triclinic In2HgTe2 [No. 2], Cd_In (next to 2 Hg and 4 Te), 1 of 12 replaced by r2SCAN → density of states within about 0.4 eV of the Fermi energy 0.329 states/eV per atom